DFT results

Crystal  Space group  System  Functional  Cutoff frequency for 50% of the phonon heat transport [1/cm]  Cutoff frequency for 90% of the phonon heat transport [1/cm]
Fe2O(PO4)  No. 15  T/K = 600  r2SCAN+U  88  264